Computed values

## monoclinic hafnium(IV) oxide (P2_1/c), Cd_Hf, total magnetic moment 2 μB for q = +2 and 1 μB for q = +1
r²SCAN results
remark: the same atoms are lower as another defect; one charge would lose its carrier to a band; depends on the cell's size; such values missed their lab check
PL FWHM (0 K, electron capture, initial charge +2): 0.37 eV